{"compound": "low-density a-InGaZnO₄ (ρ = 5.24 g/cm³)", "system": "O atom (neighbours Zn at 1.99 Å (which has 4 O), Zn at 2.08 Å (4 O), In at 2.10 Å (5 O), In at 2.19 Å (6 O)), no defects, quench #6", "method": "r2SCAN", "remark": "not checked against measurements; a learned potential made the glass", "initial-state O 1s binding energy relative to the average for oxygen in the defect-free film [eV]": 0.14}